DFT results

Task: estimate the DFT-HSE06 result for ordered Mg0.8Zn0.2O (space group No. 166).
Answer: net magnetic moment μ 0.00 μ_B/atom

Task: estimate the DFT-r2SCAN result for La2Ir2O7 (space group Fd-3m) (remark: the magnetic order is undecided).
Answer: net magnetic moment μ 0.00 μ_B/atom